DFT results

## CsRb2K3TeS2Se3 (space group No. 1)
HISS results
longitudinal acoustic velocity (polycrystalline average): 2.855 km/s
aggregate shear-wave velocity V_S: 1.564 km/s
elastic Debye temperature θ_D: 154.1 K

## NaGeO6I (space group No. 149), (0001) biaxial strain, ε = -2%
sX-LDA results
theoretical E_gap: 5.71 eV